DFT results

OH-terminated amorphous SiO2 (4.1 OH nm⁻²), band of the rock of CH2 bonded to C and N (mixed with the rock of CH3 bonded to C; the lower in wavenumber of 2 such; 2 modes per cell) at the reacting site before the step O-H* + (O)2Hf(NEtMe)2* → (O)3Hf(NEtMe)* + HNEtMe (earlier: Hf(NEtMe)4 binds at O-H and loses NEtMe as HNEtMe, then the grafted group loses NEtMe as HNEtMe to another O-H), slab model with a cell area of 1.5 nm² | r2SCAN+rVV10 (remark: such values missed their lab check in r2SCAN+rVV10; one small patch, and a learned potential made the glass) | lower end of the band's harmonic frequency range 807 cm⁻¹ | highest harmonic frequency in the band 816 cm⁻¹